Formula & Symmetry & Functional & Result & measured \\
\hline
FeRh$_3$ & Pm$\bar{3}$m & r2SCAN meta-GGA & crystal density 11.22 g/cc; N(E$_F$) 0.89 per eV per atom & - \\
LiCa$_2$Sb & P6$_3$/mmc & DFT (PBE) & crystal density 2.72 g/cc; decomposition energy ΔE$_d$ (compound minus competing phases) 133 meV atom⁻¹; cohesion energy 2.61 eV per atom; N(E$_F$) 0.15 per eV per atom & - \\
LiMn$_3$Co$_3$P$_4$ & P$\bar{6}$m2 & r2SCAN meta-GGA & crystal density 5.95 g/cc; cohesion energy 4.16 eV per atom; N(E$_F$) 0.377 per eV per atom & - \\
CLYC (Cs$_2$LiYCl$_6$) & - & r2SCAN+rVV10 & crystal density 3.40 g/cc; decomposition energy ΔE$_d$ (compound minus competing phases) -28 meV atom⁻¹; cohesion energy 4.08 eV per atom & density = 3.31 g/cm³ \\
MnO(OH)2 & Cc & r2SCAN+U & crystal density 3.80 g/cc & MnO(OH)2 (amorphous): density = 2.58 g/cm³ \\
Ba$_2$NiWO$_6$ & R$\bar{3}$m & r2SCAN meta-GGA & crystal density 7.43 g/cc; decomposition energy ΔE$_d$ (compound minus competing phases) 36 meV atom⁻¹; cohesion energy 5.96 eV per atom & - \\
ordered SrSe$_{0.5}$S$_{0.5}$ & R$\bar{3}$m & r2SCAN+rVV10 & crystal density 4.13 g/cc; decomposition energy ΔE$_d$ (compound minus competing phases) 6 meV atom⁻¹; cohesion energy 4.85 eV per atom & - \\
chalcopyrite AgGaS2 & I-42d & r2SCAN meta-GGA & crystal density 4.66 g/cc; decomposition energy ΔE$_d$ (compound minus competing phases) -71 meV atom⁻¹; cohesion energy 3.54 eV per atom & density = 4.72 g/cm³ (chalcopyrite, X-ray) \\